DFT results

1. Ga2Al3P5 [I-4m2], at 3 GPa: hybrid DFT (HSE06) cell volume per atom 19.8 Å^3/atom
2. TiPtZn [#129]: DFT (r2SCAN) ΔEf -0.59 eV atom⁻¹
3. Sc₂AgP₂O [#12]: AM05 (remark: doubtful: it includes the strain energy of another functional's geometry) ΔEf -1.59 eV atom⁻¹
4. Hf6Al3CN2 [C2/m]: r2SCAN-L (remark: doubtful: it includes the strain energy of another functional's geometry) ΔEf -0.99 eV atom⁻¹
5. NiAu2CuSn2 [Immm], +1.5% uniaxial strain along [001]: hybrid DFT (HSE06) density of electronic states g(E) within roughly 0.2 eV on either side of the Fermi level 0.309 states/eV per atom, energy relative to the unstrained structure 1.316 meV per atom, axial stress under uniaxial loading (tensile positive) 1.760 GPa
6. Zr₄PdZn [#123]: PET-OMat-S (machine-learned potential) compression modulus 102 GPa
7. brookite TiO₂, uniaxial strain ∥ [001]: +1.6%, transverse dimensions constant: Buckingham (force field) energy relative to the unstrained structure 2.688 meV per atom, axial stress under uniaxial loading (tensile positive) 5.044 GPa
8. NbWMo [#156]: hybrid DFT (HSE06) cell volume per atom 16.2 Å^3/atom